Simulation summary

gaseous Al(O2CH)2, name: bis(formato)aluminium / ωB97M-V//ωB97X-D3(BJ) / Al 3s share of the extra electron's orbital in the rearranged anion: 58 % / Al 3p share of the extra electron's orbital in the rearranged anion: 23 % / O 2p share of the extra electron's orbital in the rearranged anion: 11 % / share of the extra electron's orbital in the rearranged anion that lies outside the free atoms' occupied shells: 4 % / root-mean-square radius of the extra electron's orbital in the rearranged anion: 1.9 Å